1. interface between HfO<sub>1.71</sub>N<sub>0.19</sub> and 1L WSe<sub>2</sub>: r2SCAN (remark: a learned potential made the glass; this method failed its lab check) dielectric film density 9.211 g/cm³, optical dielectric constant of the insulator 4.431
2. amorphous Ge0.8Si0.2O2 on GaN: r2SCAN (remark: a learned potential made the glass) dielectric film density 3.312 g/cm³, optical dielectric constant of the insulator 2.446
3. interface between Ga<sub>0.6</sub>Zr<sub>0.4</sub>O<sub>1.24</sub>N<sub>0.31</sub> and Si: r2SCAN (remark: a learned potential made the glass; this method failed its lab check) dielectric film density 5.102 g/cm³, optical dielectric constant of the insulator 4.269
4. interface between Si<sub>0.7</sub>Ta<sub>0.3</sub>O<sub>1.84</sub>N<sub>0.2</sub> and 4H-SiC: r2SCAN (remark: a learned potential made the glass) dielectric film density 3.899 g/cm³, optical dielectric constant of the insulator 2.778
5. interface between Ga<sub>0.8</sub>La<sub>0.2</sub>O<sub>0.91</sub>N<sub>0.39</sub> and GaN: r2SCAN (remark: a learned potential made the glass) dielectric film density 5.305 g/cm³, optical dielectric constant of the insulator 4.114
6. interface between P<sub>0.6</sub>Hf<sub>0.4</sub>O<sub>2.3</sub> and 4H-SiC: r2SCAN (remark: a learned potential made the glass) dielectric film density 4.123 g/cm³, optical dielectric constant of the insulator 2.572
7. interface between Al<sub>0.5</sub>Zr<sub>0.5</sub>O<sub>1.27</sub>N<sub>0.32</sub> and 1L MoTe<sub>2</sub>: r2SCAN (remark: a learned potential made the glass; this method failed its lab check) dielectric film density 4.238 g/cm³, optical dielectric constant of the insulator 4.093
8. interface between Sm<sub>0.7</sub>Sr<sub>0.3</sub>O<sub>1.35</sub> and 4H-SiC: r2SCAN (remark: a learned potential made the glass) dielectric film density 6.041 g/cm³, optical dielectric constant of the insulator 3.680
9. interface between La<sub>0.9</sub>Si<sub>0.1</sub>O<sub>1.55</sub> and Si<sub>3</sub>Ge: r2SCAN (remark: a learned potential made the glass; this method failed its lab check) dielectric film density 5.859 g/cm³, optical dielectric constant of the insulator 4.003
10. amorphous Si0.9Al0.1O0.43N1.01 on 4H-SiC: r2SCAN (remark: a learned potential made the glass) dielectric film density 2.609 g/cm³, optical dielectric constant of the insulator 3.268
11. amorphous Ga0.9Y0.1O0.91N0.39 on monolayer WSe2: r2SCAN (remark: a learned potential made the glass; this method failed its lab check) dielectric film density 5.179 g/cm³, optical dielectric constant of the insulator 4.160
12. interface between Ta<sub>0.6</sub>Sc<sub>0.4</sub>O<sub>2.1</sub> and 4H-SiC: r2SCAN (remark: a learned potential made the glass) dielectric film density 6.029 g/cm³, optical dielectric constant of the insulator 3.941
13. interface between Mg<sub>0.9</sub>P<sub>0.1</sub>O<sub>1.15</sub> and GaN: r2SCAN (remark: a learned potential made the glass) dielectric film density 2.793 g/cm³, optical dielectric constant of the insulator 2.703
14. interface between Ta<sub>0.7</sub>Si<sub>0.3</sub>O<sub>2.35</sub> and 1L MoS<sub>2</sub>: r2SCAN (remark: a learned potential made the glass; this method failed its lab check) dielectric film density 5.440 g/cm³, optical dielectric constant of the insulator 3.288
15. interface between Ta<sub>0.9</sub>Si<sub>0.1</sub>O<sub>1.78</sub>N<sub>0.45</sub> and GaN: r2SCAN (remark: a learned potential made the glass) dielectric film density 6.982 g/cm³, optical dielectric constant of the insulator 4.517
16. interface between Si<sub>0.8</sub>Ge<sub>0.2</sub>O<sub>2</sub> and 4H-SiC: r2SCAN (remark: a learned potential made the glass) dielectric film density 2.526 g/cm³, optical dielectric constant of the insulator 2.203
17. interface between Ga<sub>0.9</sub>Sn<sub>0.1</sub>O<sub>1.55</sub> and GaN: r2SCAN (remark: a learned potential made the glass) dielectric film density 5.217 g/cm³, optical dielectric constant of the insulator 3.542
18. amorphous Zr0.8Sr0.2O1.8 on monolayer MoS2: r2SCAN (remark: a learned potential made the glass; this method failed its lab check) dielectric film density 4.972 g/cm³, optical dielectric constant of the insulator 4.020
19. amorphous Zr0.8Mg0.2O1.8 on GaN: r2SCAN (remark: a learned potential made the glass) dielectric film density 4.892 g/cm³, optical dielectric constant of the insulator 4.173
20. amorphous Mg0.8Nd0.2O1.1 on GaN: r2SCAN (remark: a learned potential made the glass) dielectric film density 4.104 g/cm³, optical dielectric constant of the insulator 3.270
21. interface between Hf<sub>0.7</sub>Al<sub>0.3</sub>O<sub>1.85</sub> and GaAs: r2SCAN (remark: a learned potential made the glass; this method failed its lab check) dielectric film density 7.587 g/cm³, optical dielectric constant of the insulator 3.760
22. interface between ErTaO<sub>4</sub> and 1L WS<sub>2</sub>: r2SCAN (remark: a learned potential made the glass; this method failed its lab check) dielectric film density 8.089 g/cm³, optical dielectric constant of the insulator 3.866
23. interface between La<sub>0.7</sub>Ta<sub>0.3</sub>O<sub>1.54</sub>N<sub>0.17</sub> and GaN: r2SCAN (remark: a learned potential made the glass) dielectric film density 6.700 g/cm³, optical dielectric constant of the insulator 4.281
24. amorphous Zr0.6Al0.4O1.8 on monolayer MoS2: r2SCAN (remark: a learned potential made the glass; this method failed its lab check) dielectric film density 4.509 g/cm³, optical dielectric constant of the insulator 3.832
25. interface between Ta<sub>0.8</sub>Ti<sub>0.2</sub>O<sub>2.4</sub> and Si: r2SCAN (remark: a learned potential made the glass; this method failed its lab check) dielectric film density 6.134 g/cm³, optical dielectric constant of the insulator 3.994
26. interface between Ga<sub>0.9</sub>Ti<sub>0.1</sub>O<sub>1.55</sub> and InAlAs<sub>2</sub>: r2SCAN (remark: a learned potential made the glass; this method failed its lab check) dielectric film density 4.865 g/cm³, optical dielectric constant of the insulator 3.555
27. interface between SiO<sub>0.44</sub>N<sub>1.04</sub> and 4H-SiC: r2SCAN (remark: a learned potential made the glass) dielectric film density 2.609 g/cm³, optical dielectric constant of the insulator 3.225
28. interface between Hf<sub>0.7</sub>In<sub>0.3</sub>O<sub>1.85</sub> and GaN: r2SCAN (remark: a learned potential made the glass) dielectric film density 8.257 g/cm³, optical dielectric constant of the insulator 4.068
29. interface between Dy<sub>2</sub>Zr<sub>2</sub>O<sub>7</sub> and 1L MoS<sub>2</sub>: r2SCAN (remark: a learned potential made the glass; this method failed its lab check) dielectric film density 6.691 g/cm³, optical dielectric constant of the insulator 4.094
30. amorphous La0.9Zr0.1O0.94N0.4 on GaN: r2SCAN (remark: a learned potential made the glass) dielectric film density 5.691 g/cm³, optical dielectric constant of the insulator 4.843
31. amorphous SiO2 on 3C-SiC: r2SCAN (remark: a learned potential made the glass; this method failed its lab check) dielectric film density 2.308 g/cm³, optical dielectric constant of the insulator 2.179
32. interface between Mg<sub>0.7</sub>Hf<sub>0.3</sub>O<sub>1.3</sub> and 1L WS<sub>2</sub>: r2SCAN (remark: a learned potential made the glass; this method failed its lab check) dielectric film density 5.459 g/cm³, optical dielectric constant of the insulator 3.300